WMo intermetallic (R3, rhombohedral), neutral Va_Mo (12-fold site), cell size N_atoms = 32
functional: r2SCAN meta-GGA
avg. 1NN radial relaxation around the defect (+ outward, − inward): -0.048 angstrom
largest displacement of a host atom: 0.056 angstrom